Simulation summary

Within r2SCAN+rVV10, tetragonal SrTiO3(001) with SrO termination, initially bare, after exchange of 5.0 O/nm², each for 2 Br (1.21 nm² cell) (remark: a rebuilt layer, which a real surface needn't reach) is found to have a no. of broken back bonds (whole cell) of 16.